Crystal  Space group  Theory  Resistivity times mean free path along worst axis [×10⁻¹⁶ Ω m²]
AlAu2Sr  Pnma, #62  DFT-r2SCAN  28.6